Computed values

Compound, Symmetry, Case, Functional, Remark, Result
the gas-phase dissociative ionization e⁻ + Cr(CO)4(PF3) → Cr(CO)4 + PF3⁺ + 2 e⁻, -, -, PBE0-D3(BJ)//ωB97X-D3(BJ), not checked against measurements, thermochemical threshold Eth(0 K) 12.81 eV
reactant complex of the gas-phase reaction CoCp(CO) + Si(OH)3(Si(OH)3) → Co(Si(OH)3)2Cp(CO), -, "triplet; second reactant: a molecular model of an oxygen vacancy, which is an Si-Si bond; surface modeled: silica", PW6B95-D3(BJ)//ωB97X-D3(BJ), not checked against measurements, 298 K enthalpy referenced to the isolated reactants -48.2 kJ/mol
"SiH2I2 adsorbed on the C6H6-precovered, Si-terminated C54-TiSi2(111) surface (1.7 C6H6/nm²)", -, 1.82 nm² surface supercell, rev-vdW-DF2, an adsorbate has partly split; an adsorbed state may be short-lived; it may split as it lands, "shortest interfacial I–Ti bond, adsorbate I to surface Ti 3.04 Å; shortest adsorbate-surface Si-Si bond length 2.38 Å; longest I–Si bond in the adsorbed species 3.08 Å; longest Si–H bond in the adsorbed species 1.50 Å"
interstitial C at the Si-terminated CoSi2(111)/Ta-terminated WC-type TaN(0001) coincidence interface, -, "one solute atom per 0.86 nm², with TaN strained -2.2% and -2.2% to fit a 7:12 surface-cell match at 10.9° rotation", DFT (r2SCAN), "not checked against measurements; an idealized interface, with no sites tried inside the TaN; it's nearly two separate defects in one place; the conductor would break within itself first", "free-surface segregation energy from its most stable form, which pushes one Co off its site into an interstice, in bulk CoSi2 (negative if bound) (solute on the TaN fracture surface) -2.68 eV"
F adsorbed on Co/Si-terminated CoSi(100), -, "adsorbate density 5.1 F nm⁻² (4/cell), lowest-energy position of the weakest-bound atom, remaining adsorbates on the surface", rev-vdW-DF2, -, "F local vibrational mode (LVM) frequency, lowest of three, host frozen 61 cm-1; vibrational wavenumber of F in the frozen host (intermediate mode of three) 117 cm-1; ν_max(F) (highest of 3 modes, fixed host) 590 cm-1"
initially clean Ir(100) after adsorption of 6.8 N atoms per nm², -, "reaction 1/2 N2(g) → N(surface), surface unit cell of 1.18 nm²", r2SCAN+rVV10, this method missed its lab check, "cumulative average reaction energy up to this coverage, starting from zero -0.27 eV; average reaction energy from 3.4 per nm² to this coverage -0.16 eV"
HfF4 surface with (100) orientation, -, "ligand transfer F* + AlCl(CH3)2 → CH3* + AlFCl(CH3), which hands CH3 to a top Hf atom (originally bonded to 6 F; already with 2 CH3 in place of as many F), surface unit cell of 1.52 nm²", r2SCAN+rVV10, this method missed its lab check on barriers; a lower path may exist; other bonds change too; the barrier may be largely the molecule's release from another site; the product has a lower form, "effective barrier including desorption, defined as the largest rise from any state to a later state 3.25 eV"
a-In–Ga–Zn–O with cation ratio In:Ga:Zn = 1:2:1, -, "O atom (bonded to 1 In, 1 Ga and 1 Zn; 3.60 Å from the defect) at an O vacancy (charge 0; the missing O was bonded to 1 In, 1 Ga and 1 Zn; nearest metals Ga at 1.7 Å, In at 1.8 Å, Zn at 1.9 Å, Ga at 3.7 Å and In at 4.0 Å)", LAK on r2SCAN geometries, such values missed their lab check; a learned potential made the glass, ¹⁷O NMR quadrupolar coupling parameter C_Q 5.05 MHz
aqueous [MoO3(C6H5O3)(H2O)]⁻, -, "octahedral, singlet, ligand bound by 1 carbonyl O and 1 phenolic O; ligand, in any protonation state: maltolate", B3LYP-D4/C-PCM with 12 explicit outer waters, -, mean Mo–OAr bond length 2.185 Å; average of the Mo–O(C=O) bond lengths 2.234 Å; mean bond length ⟨Mo–O_oxo⟩ 1.745 Å; mean Mo–O(aqua) distance 2.358 Å; number of H-bonds donated by the solute to the outer waters 2; number of H-bonds accepted from outer-shell waters 7
H interstitial in amorphous In-Ga-Sn-O (In:Ga:Sn = 4:1:1), -, realization no. 2 of the 155-atom cell, HSE06 + transition-state theory with r2SCAN prefactors, "a learned potential made the glass; the activation energy is too high, to judge by measurements on In-Ga-Zn oxides", "effective activation energy of defect diffusion, charge state +1, 100 to 400 °C 1.12 eV; log10 of the pre-exponential factor of the diffusion coefficient in cm²/s, q = +1, from 100 to 400 °C -2.1"
N2H4 adsorbed at Ru(0001) with 1.3 nm⁻² of pre-adsorbed chd, -, "1.59 nm² cell, chd: 1,3-cyclohexadiene", rev-vdW-DF2, the search may have missed a lower arrangement of the layer, Bader charge on the adsorbate (net) 0.13 e; Δφ on adsorption -0.59 eV; ω_max of the adsorbate (harmonic) 3342 cm-1
clean anatase-TiO2(101) slab, -, "N atom (in C2H6N; bonded to 2 C, and to Ti of the surface; one of 2 alike) of the adsorbed product of the step Hf(NMe2)3* → Hf(NMe2)2* + NMe2* (earlier: Hf(NMe2)4 dissociates at its bond to NMe2), surface coverage 0.86 nm⁻²", r2SCAN+rVV10, the product may have lower forms, bond length d(N-C) 1.45 Å; N–Ti(surf) bond length 1.89 Å; height relative to the topmost heavy atom of the surface before adsorption 2.5 Å
freestanding (110)-oriented tetragonal Hf0.5Zr0.5O2 (P42/nmc) thin film with a thickness of 6 cation layers, -, "orientation referred to a 3.6 Å × 3.6 Å × 5.2 Å cell, cation planes alternately Hf and Zr, 1 surface O per 26 Å² on each face replaced with 2 Cl apiece", one-shot HSE06 on r2SCAN+rVV10 orbitals and geometries, "not checked against measurements; the film left that phase as it relaxed, and what it became depends on the search; the k-mesh can miss a band edge", ionization energy (IE) on the side with the higher vacuum energy 8.99 eV; IP (surface with the lower vacuum level) 8.88 eV; χ (face with higher E_vac) 4.56 eV; EEA on the low-vacuum-level side of the slab 4.45 eV
tantalum carbide, "Fm-3m, No. 225", -, PBEsol + non-self-consistent spin-orbit coupling on rescaled r2SCAN geometries, not checked against measurements, area-normalized bulk ballistic conductance G_bal/A along [1-10] at 300 K 1.08 ×10¹⁵ S/m²
β-Ga2O3, C2/m, "Zn on Ga's site next to interstitial Li, charge +2, spin 1, on the Ga site with 4 O at a mean 1.84 Å, about Cs symmetry, nucleus: Ga with 4 O at 1.82 to 1.86 Å, 3.25 Å from the atom with the most spin, mean of 2 alike", hybrid DFT (HSE06), the isotropic part lacks core polarization, gallium-69 hyperfine parameter along the principal axis of weakest coupling -9.87 MHz; intermediate-magnitude principal value of the ⁶⁹Ga hyperfine tensor -10.5 MHz; principal value of A(⁶⁹Ga) with the greatest magnitude -10.7 MHz
clean Ge(111)-2×2 with adatoms, -, "reaction SnCl4(g) → SnCl3* + Cl* (dissociative adsorption; SnCl3 goes to the Ge rest atom and Cl to the Ge adatom) at an adatom and the nearest rest atom (bare Ge and bare Ge), 1.66 nm² cell", RPBE//r2SCAN+rVV10, not checked against measurements, "pre-reaction adsorption energy, negative when bound -0.07 eV; ΔE_rxn from the separated reactants to the product -1.03 eV"
protolysis reaction AlH(CH3)2(g) + (CH3)2NNH2(g) → Al(CH3N(CH3)NH)(CH3)2(g) + H2(g), -, -, r2SCAN-D4//ωB97X-D3(BJ), the same calculation in ωB97M-V missed its lab check on activation energies, activation enthalpy at 298 K relative to the separated reactants on the singlet surface -25.4 kJ/mol
Ge dangling bond back-bonded to two Ge and one O near the SiO2/Ge(001) interface, -, "0.6 Å into the Ge from interface 1, total charge 0, reaction: Ge• + HCl → Ge-Cl + H", r2SCAN+rVV10, "one path at one site in one model; the released atom ends up bonded, not free; an end point may not be fully relaxed; may include a change elsewhere in the stack; the path dips below its start; not checked against measurements", EIS relative to neutral DB + HCl(g) 0.14 eV
gaseous COF2, -, name: carbonyl fluoride, binary-encounter-Bethe (BEB) theory on G0W0 levels//ωB97X-D3(BJ), not checked against measurements, 15 eV total electron ionisation (EI) cross-section 0.0507 Å²; 20 eV total electron ionisation (EI) cross-section 0.569 Å²; 30 eV total electron ionisation (EI) cross-section 2.08 Å²; 50 eV total electron ionisation (EI) cross-section 3.88 Å²; 70 eV total electron ionisation (EI) cross-section 4.68 Å²; 100 eV total electron ionisation (EI) cross-section 5.06 Å²
bare (110)-oriented copper surface, -, "ordered monolayer of the carboxylic acid C5H10O2 (R-COOH → RCOO* + ½ H2, R = butyl), coverage 5.58 molecules nm⁻², 1 per surface cell", rev-vdW-DF2, this kind of calculation missed its lab check, "SAM thickness (uncoated surface's top atom to molecules' top atom, H atoms excluded) 6.9 Å"
amorphous InGaZnO4 surface carrying 6.9 × 10¹⁴ OH/cm², -, "band of the bend of OH bonded to Ga and In (one mode per cell) at the reacting site before the step O-H* + ZnEt2 → O-ZnEt* + C2H6, 1.2 nm² supercell", r2SCAN+rVV10, "not checked against measurements; one small patch, and a learned potential made the glass", out-of-plane IR intensity per cell 7.8 km/mol
HfSiO4, I41/amd, "Cu on Hf's site, net spin 2 μB at charge -1 and 1 μB at charge -2", DD-r2SCAN, such values missed their lab check, emission linewidth at 0 K for electron capture by the -1 charge state 0.58 eV; luminescence band width at 0 K for capture of a hole by the defect with charge -2 0.50 eV
clean InN(0001)-(2×2) surface with In adatoms, -, "neutral S atom on N's site, surface cell area 1.30 nm²", r2SCAN+rVV10, the polar slab has an unscreened field, average S–host bond length for S in the second atomic layer 2.65 Å; average S–host bond length in the fourth layer 2.52 Å; average S–host bond length for S in the sixth atomic layer 2.49 Å
t-phase ZrO2 (space group P42/nmc) with 6.25 cation% Y and 3.12 cation% Mo, -, "unstressed, disorder represented by a single Zr29Y2MoO64 quasirandom cell", hybrid DFT (HSE06), not checked against measurements, computed energy band gap (counting any defect levels) 4.03 eV
amorphous ternary oxide containing gallium and zinc in a mole ratio of 2 to 1, -, "Zn atom (bonded to 4 O at 1.91 to 1.97 Å), defect-free quenched configuration #3", LAK on r2SCAN geometries, such values missed their lab check; a learned potential made the glass, zinc-67 quadrupolar coupling C_Q 18.7 MHz
a Si vacancy near the interface of SiO2 on the polar faces of 4H-SiC (model 4), -, "6.4 Å into the 4H-SiC from interface 2, the C face, (000-1), of 4H-SiC against SiO2, at a site bonded to 4 C", hybrid DFT (HSE06), one site in one model; this method missed its lab check, "vertical charge transition level (charge -2 to -3) above the valence-band maximum of 4H-SiC 3.17 eV; structural relaxation energy after vertical charging, q = -2 to q = -3 0.36 eV; vertical charge transition level (charge -3 to -2) above the valence-band maximum of 4H-SiC 2.48 eV; structural relaxation energy after vertical charging, q = -3 to q = -2 0.33 eV; mass-weighted distortion ΔQ (-2/-3) 0.9 amu^½ Å"
monoclinic HfO2, P21/c, "Al on Hf's site next to Ba on Hf's site, charge -3", DFT (r2SCAN), -, "Bader charge of one O atom 3.1 Å from the defect center -1.39 e; Bader charge of one O atom 3.3 Å from the defect center -1.33 e; Bader charge on a single O atom at 3.4 Å from the defect centre, the lower of 2 distinct values there -1.44 e; net Bader charge of one oxygen atom located 3.4 Å from the center of the defect, for the higher-valued of 2 kinds of site there -1.29 e; mean Bader charge on 2 O atoms at 3.5 Å from the defect centre -1.28 e; Bader charge of one O atom 3.7 Å from the defect center -1.44 e"
rhodium aluminide, "Pm-3m, No. 221", "titanium diffusion by exchange with a vacancy, substitutional on the Rh site, paired with a Rh vacancy, chemical potentials limited by the elemental phases or spontaneous vacancy formation, competing compounds neglected", DFT (r2SCAN), this method missed its lab check; an upper bound; diffusion in real samples may be far faster, "Ea for diffusion, equilibrium cv, Rh-rich 5.30 eV; Ea for diffusion, equilibrium cv, Al-rich 3.51 eV"
Ga-site vacancy close to the HfO2/GaN(0001) interface, -, "1.6 Å into GaN from interface 2, N-face GaN (000-1) / HfO2, 4-fold N coordination", DFT (r2SCAN), one site in one model; one charge is only metastable; includes a wider rearrangement of the stack; not converged with the cell's size; the same calculation in HSE06 missed its lab check, energy of the -1/-2 transition level relative to the valence-band edge of GaN 2.42 eV
gas-phase protolysis Nb((CH3)3CN)(N(CH3)2)3 + (CH3)3CNH2 → Nb((CH3)3CNH)((CH3)3CN)(N(CH3)2)2 + HN(CH3)2, -, -, ωB97X-D3(BJ), -, ΔS_rxn at 298 K and 1 bar -1.3 J/(mol K); zero-point energy correction to the reaction enthalpy -0.4 kJ/mol
single PtS2 sheet on a polar monolayer Ga2Te3 substrate of the α-In2Se3 structure type, -, "2×2/√3×√3 interface, twist θ = 30°, polar sheet strained to commensurability, its P away from PtS2, contact on its CN = 6 side", rev-vdW-DF2, "not checked against measurements; rough, as the gap is nearly or fully closed", ΔEC (PtS2 − polar layer) 0.579 eV; E_CBM(PtS2) − E_vac(below the polar layer) -3.841 eV
Al on Si's site near the interface of pseudomorphic Si0.75Ge0.25 on Si(001), -, "depth 2.0 Å in Si (interface 1), site coordinated by 4 Si", HISS, one site in one model; shallow levels aren't counted, equilibrium defect charge state across the full band gap of Si0.75Ge0.25 -1 e